Computed values

band alignment in G0W0 (on r2SCAN's bands) gives the (001) surface of ZrMo2O8 (space group C2) an ionization energy (G0W0) of 9.69 eV and a G0W0 electron affinity of the most stable surface of 6.44 eV.
r2SCAN+rVV10 predicts that InAlTe2 (space group I-42d, No. 122) has a net spin moment of 0.00 μB/atom.